Simulation summary

CdHg6SeTe6 (space group Imm2) by CAM-B3LYP → calculated VBM–CBM gap 2.0 eV
BaMnRuP2 (space group I-4m2), (100) surface, 5.8 Å film by WC (remark: doubtful: it includes the strain energy of another functional's geometry) → surface energy 1.6 J/m²
Pb5S3Se2 (space group I4/mmm) by DFT (PBEsol) → bulk modulus B_0 57 GPa
Rb2In2As2O (space group C2/m), (010) surface, 10.7 Å film by DFT (r2SCAN) → ionization energy 4.1 eV
VMoRu (space group P4/nmm, No. 129), iron at the vanadium position (Fe_V), 1 of 8 replaced by r2SCAN+rVV10 → density of states N(E) averaged over approximately E_F ± 0.4 eV 0.717 states/eV per atom, spin polarization around the Fermi energy 6.24 %, net μ_spin per cell 3.689 Bohr magnetons, highest spin magnetic moment among all atomic sites 3.000 Bohr magnetons
VW2Si6 (space group I4/mmm, No. 139), manganese at the vanadium position (Mn_V), 1 of 4 replaced by MACE-MPA-0 (machine-learned potential) → energy of substitution 0.5 eV
V2WSi6 (space group C222, No. 21) by DFT (PBEsol) → density of states N(E) averaged over approximately E_F ± 0.4 eV 0.417 states/eV per atom
SnGe4Se3Te2 (space group P1, No. 1), neutral antisite selenium on the germanium sublattice (SeGe) (site 1 of 4), relative to the pure elements, supercell of 30 atoms by vdW-DF (remark: doubtful: it relaxed to a cell whose proportions differ from the given one's by over 8%) → formation energy E_f 1.3 eV
Zr4TaNb4V3N4 (space group I4mm, No. 107) by SevenNet-l3i5 (machine-learned potential) → arithmetic mean of the Voigt and Reuss shear moduli 61.72 GPa, Hill-averaged Young's modulus 166.5 GPa, maximum zone-centre vibrational frequency of the computational cell 586.8 1/cm, ΔH_mix relative to ZrTaNbN (P4mm) and ZrNbVN (P4mm) 21.92 meV per atom, isotropic Poisson ratio (VRH) 0.349, longitudinal wave speed c_L in a polycrystal 5.803 km/s
GaAl4P2As3 (space group Cm, No. 8) by DFT (r2SCAN) → lattice parameter along the a axis 13.12 angstrom, unit cell dimension b 11.86 angstrom, c-axis lattice parameter 9.688 angstrom
trimanganese silicide (space group R-3m, No. 166) by r2SCAN+rVV10 → net magnetic moment μ 1.8 μ_B/atom
Cd2ZnS2Te (space group P3m1, No. 156), mercury at the cadmium position (HgCd) (next to 4 S), 1 of 8 replaced by DFT-LDA → calculated E_gap (HOMO-LUMO) 0.000 eV
ZrNiSi2 (space group Cmcm, No. 63) by DFT (PBEsol) → Debye temperature Θ_D from the average sound velocity 485.2 K
Hf2Ni12Si7 (space group P-3, No. 147) by DFT (r2SCAN) → density of states N(E) averaged over approximately E_F ± 0.4 eV 0.474 states/eV per atom
Hf2NbCN2 (space group I4mm, No. 107), titanium at the hafnium position (TiHf) (next to 4 C and 2 N), 1 of 10 replaced by DFT (r2SCAN) → density of states N(E) averaged over approximately E_F ± 0.4 eV 0.303 states/eV per atom
AuCu5Sn4 (space group P1), neutral H interstitial, 30-atom cell by DFT (r2SCAN) → max. displacement of host atoms 0.417 angstrom